| Formula | Symmetry | System | Method | Remark | Result |
|---|---|---|---|---|---|
| aqueous-phase oxidative attack of H2O2 on the Ge–Ge bond of a GeF3-GeH3 cluster representing germanium | - | 3 additional explicit water molecules, 1 M etchant, stepwise oxidation | r²SCAN-D4/SMD//B3LYP-D4 | this method missed its lab check; no saddle was found, so a constrained structure stands in for it | Gibbs energy of the third transition state relative to the separated reactants (Ge-O breaks and H transfer, 25 °C) 53.5 kJ/mol |
| electron-attachment-induced cleavage of vapor-phase CFClBr2 into neutral CClBr2 and the atomic fluorine anion | - | - | r²SCAN-D4//ωB97X-D3(BJ) | not checked against measurements | thermochemical threshold energy at 0 K 1.04 eV |
| α-quartz SiO2 | P3_221 | phosphorus-vacancy pair (P_Si–V_O), net spin moment: 0 μB for charge +1, 1 μB for charge 0, metastable defect configuration for charge 0 | HSE06 | such values missed their lab check | relaxation energy (charge +1, from the geometry of charge 0) 2.15 eV; Huang Rhys factor (charge +1, from the geometry of charge 0) 81; effective phonon energy (charge +1, along the +1/0 configuration coordinate) 23 meV; effective phonon energy (charge 0, along the +1/0 configuration coordinate) 24 meV; emission width at 0 K (hole capture at charge 0) 0.64 eV |
| a Si dangling bond (backed by three Si) near the interface of Si2N2O on Si(001) | - | 1.0 Å into the Si from interface 2, total charge 0, reaction: Si• + HF → Si-F + H | HISS + transition-state theory with a kT/h prefactor | one path at one site in one model; a route with other bond changes is lower; the released atom ends up bonded, not free; an end point may not be fully relaxed; not checked against measurements | log10 of the zero-point-corrected forward rate per second (at 125 °C) 0.1; log10 of the zero-point-corrected forward rate per second (at 400 °C) 5.6; log10 of the zero-point-corrected reverse rate per second (at 125 °C) -7.8; log10 of the zero-point-corrected reverse rate per second (at 400 °C) 0.9 |
| elementary step *CH3CH → *CH2CH + *H on the Ni/Si-terminated (010) facet of NiSi in the cell setting with b < a < c | - | - | harmonic transition-state theory on r²SCAN+rVV10//rev-vdW-DF2 | the same calculation in rev-vdW-DF2 missed its lab check on barriers; the barrier may be too low, as DFT didn't follow the whole path | log10 of the forward rate constant in s⁻¹ (200 °C) 1.9; log10 of the forward rate constant in s⁻¹ (300 °C) 3.7; log10 of the forward rate constant in s⁻¹ (400 °C) 4.9; log10 of the backward rate constant in s⁻¹ (300 °C, per site at unit coverages) 2.7 |
| SiI2 on MnP-type RhSi(011), Si-terminated, in the b < a < c axis setting | - | - | rev-vdW-DF2 | some starts fell apart, so it may be short-lived | shortest bond from adsorbate I to surface Rh 3.16 Å; shortest bond from adsorbate Si to surface Rh 2.33 Å; shortest bond from adsorbate I to surface Si 2.78 Å; longest I-Si bond length within the adsorbate 2.71 Å |
| dissociation of adsorbed CH3CH2CH2CH3 into CH3CH2CH2CH2* and H* on Si-terminated C54 TiSi2(111) | - | - | harmonic transition-state theory on RPBE//rev-vdW-DF2 | - | log10 of the backward rate constant in s⁻¹ (300 °C, per site at unit coverages) 1.2; log10 of the reaction probability per collision from the gas (300 °C) -20.6 |
| Si–Si bond cleavage in the silicon cluster model Si(SiH3)(OH)2-SiH3 by two HF molecules in aqueous solution | - | with 3 extra water molecules treated explicitly, 1 mol L⁻¹ preassembled etchant, via an associative pathway | PBE0-D3(BJ)/SMD//B3LYP-D4 | this method missed its lab check | Gibbs energy barrier at 25 °C (largest rise from the reactants or any minimum reached first) 77.4 kJ/mol; log10 of the Eyring rate per bond in s⁻¹ (25 °C, 1 mol/L of preassociated etchant) -0.8 |
| clean AlN (10-10) | - | reaction In(CH3)3(g) → In(CH3)2* + CH3* (dissociative adsorption; In(CH3)2 goes to the N atom and CH3 to the Al atom) at two bonded surface atoms (bare Al and bare N), 1.23 nm² surface cell | rev-vdW-DF2//r²SCAN+rVV10 | not checked against measurements | reaction energy (from the separated reactants to the product) -2.34 eV |
| OH⁻ attack on the germanium model cluster Ge(GeH3)3-H in water with cleavage of the Ge–H bond | - | microsolvated by 3 additional H2O, c(etchant) = 1 mol/L, direct path without an adduct | PBE0-D3(BJ)/SMD//B3LYP-D4 | this method missed its lab check; rough, as its top isn't a saddle; ωB97M-V's barriers for Ge and SiGe are far above those from measured etch rates | Gibbs energy barrier at 25 °C (largest rise from the reactants or any minimum reached first) 130.8 kJ/mol; log10 of the Eyring rate per bond in s⁻¹ (25 °C, 1 mol/L of etchant) -10.1 |
| wurtzite-structure Al0.67Sc0.33N with 4.17% of its cation sites occupied by Gd | - | fully relaxed Al30Sc16Gd2N48 supercell, one special quasi-random structure | HSE06 | not checked against measurements | lattice constant a 3.297 Å; lattice constant c 5.013 Å |
| gaseous AlMe2(NH3) | - | name: amminedimethylaluminium | binary-encounter-Bethe (BEB) theory on Hartree-Fock orbitals with an ωB97M-V threshold | not checked against measurements | peak total electron-impact ionization cross section 13.3 Å²; electron energy at the peak of the ionization cross section 63 eV |
| 3C-SiC | F-43m | substitutional germanium impurity at the silicon site, most stable geometry for each charge state | HSE06 | not checked against measurements | relaxation volume (charge 0) 3.0 Å³; slope of the formation energy with tensile biaxial strain in the (001) plane (charge 0) -57 meV/%; slope of the formation energy with tensile strain under uniaxial stress along [110] (charge 0) -30 meV/% |
| H-covered Si(111) | - | reaction SiCl2(g) + H* → SiHCl2* (insertion in a surface bond) at a surface Si atom, 1.15 nm² cell | transition-state theory on r²SCAN+rVV10 | not checked against measurements | log10 of the rate of crossing the barrier in s⁻¹ (from the gas at 1 Torr, per free site, 400 °C) 1.1; log10 of the rate of crossing the barrier in s⁻¹ (from the gas at 1 Torr, per free site, 600 °C) 1.2; log10 of the rate of crossing the barrier in s⁻¹ (from the gas at 1 Torr, per free site, 800 °C) 1.4; log10 of the rate of crossing the barrier in s⁻¹ (from the gas at 1 Torr, per free site, 1000 °C) 1.5; log10 of the rate constant of crossing the barrier in s⁻¹ (from the adsorbed state, 400 °C) 9.3; log10 of the rate constant of crossing the barrier in s⁻¹ (from the adsorbed state, 600 °C) 9.9 |
| ZnO:Se (P6_3mc, N_Se = 5.9×10²⁰ cm⁻³, substitutional on 1.39% of the O sublattice) | - | periodic dopant array, charge state q = 0, cell fixed to the undoped r2SCAN lattice, local symmetry 3m | r2SCAN | not checked against measurements | mean nearest-neighbor distance of Se 2.332 Å; shortest nearest-neighbor distance of Se 2.327 Å; longest nearest-neighbor distance of Se 2.345 Å; displacement of Se from the lattice site 0.03 Å; mean nearest-neighbor distance of the replaced atom in the undoped host 1.973 Å |
| amorphous InGaZnO4 | - | O atom (bonded to 1 In, 1 Ga and 1 Zn; to 1 In, 2 Ga and 1 Zn without the defect; 1.29 Å from the defect) at an O vacancy (charge +2; the missing O was bonded to 2 In and 1 Zn; nearest metals In at 2.2 Å, Ga at 2.4 Å, Zn at 2.7 Å, Ga at 3.0 Å and In at 3.0 Å) | LAK on r²SCAN geometries | such values missed their lab check; a learned potential made the glass | quadrupole coupling C_Q of ¹⁷O 4.11 MHz |
| reaction 2 Ni(Me-amd)2(g) + SiH3CH3(g) → Ni2Si(s) + 2 HMe-amd(g) + 2 CH3NCCH2(g) + 2 CH2NH(g) + 3/2 H2(g) + CH3(g) | - | HMe-amd: N,N'-dimethylacetamidine, Me-amd: N,N'-dimethylacetamidinate | rev-vdW-DF2 | this method missed its lab check, putting depositions too far uphill | electronic reaction energy 3.63 eV; reaction free energy with each gas at 1 bar (200 °C) -0.84 eV; reaction free energy with each gas at 1 bar (300 °C) -1.67 eV; reaction free energy with each gas at 1 bar (400 °C) -2.50 eV |
| bare TiN(100) versus amorphous SiO2 with 4.1 OH per nm² | - | initial uptake of Mo(C6H6)2 after the inhibitor acetylacetone (enol) (100 Pa; a full layer wherever it stays), precursor at 10 Pa | transition-state theory on r²SCAN+rVV10 (no better than guessing on published processes) | this method missed its lab check on sticking probabilities; first steps on ideal surfaces, not a film's selectivity; one patch of a glass that a learned potential made; the limits are for a further step that takes 1 s or no time; the slab has a lower form; this approach missed its lab check on selectivity; uptake on SiO2 may be too low; uptake on TiN(100) is rough | lower limit of log10 of the uptake rate on TiN(100) over that on SiO2 (150 °C) -40.4; lower limit of log10 of the uptake rate on TiN(100) over that on SiO2 (250 °C) -32.6; lower limit of log10 of the uptake rate on TiN(100) over that on SiO2 (350 °C) -27.2; upper limit of log10 of the uptake rate on TiN(100) over that on SiO2 (150 °C) -37.5; upper limit of log10 of the uptake rate on TiN(100) over that on SiO2 (250 °C) -27.6; upper limit of log10 of the uptake rate on TiN(100) over that on SiO2 (350 °C) -20.9 |
| surface-bound AlClI2 on aluminum-terminated Al3Ta(110) | - | - | r²SCAN+rVV10//rev-vdW-DF2 | the same calculation in rev-vdW-DF2 missed its lab check | adsorption energy (negative if bound) -2.68 eV; formation energy (against Al(s), HCl(g), HI(g) and H2(g)) -5.60 eV |
| wurtzite-structure AlN with 4.17% of its cation sites occupied by Y | - | zero stress, single Al46Y2N48 SQS, homogeneous polarization switching via the nonpolar h-BN-like phase | r²SCAN+rVV10 | not checked against measurements | switching barrier 224.9 meV per formula unit; energy of the reversed state relative to the start, with the dopants left in place 0.0 meV per formula unit |
| GaN(10-10), with one NH2 on each top Ga and one H on each top N | - | Cl atom (in ClMoO2; bonded to Mo) of the adsorbed product of the step N-H* + MoO2Cl2 → N-MoO2Cl* + HCl, coverage 1.01 per nm² | r²SCAN+rVV10 | the product may have lower forms | bond length Cl-Mo 2.39 Å; height above the adsorbate-free surface's top heavy atom 1.8 Å |
| C | Fd-3m | Y on C's site | HSE06 | not checked against measurements | lowest stable charge -1 e |
| initially unpassivated copper (100) surface with chlorine adsorbed to an areal density of 15.8 atoms/nm² | - | reaction Cl(g) → Cl(surface), 1.01 nm² surface cell | rev-vdW-DF2//r²SCAN+rVV10 | r2SCAN+rVV10 missed its lab check; a rebuilt layer, which a real surface needn't reach | mean reaction energy (from zero up to this coverage) -2.82 eV |
| dissociative ionization of gas-phase MoOF2 by electron impact to give MoOF⁺ + F + 2e⁻ | - | - | PBE0-D3(BJ)//ωB97X-D3(BJ) | not checked against measurements | thermochemical threshold energy at 0 K 13.97 eV |